First-principles data

Formula  Symmetry  System  Theory  Remark  E_f [eV/atom]
shandite-type Ni3Sn2S2  R-3m, #166  -  SevenNet-l3i5 (machine-learned potential)  -  -0.4
In3PAs2  Imm2, #44  -  r2SCAN+rVV10  doubtful: it includes the strain energy of another functional's geometry  -0.3
TlI  Cmcm  sheet, 1 layer  rev-vdW-DF2  -  -0.7
MoReS4  Cm, #8  two-dimensional crystal, 1 layer  WC  doubtful: it includes the strain energy of another functional's geometry  -0.7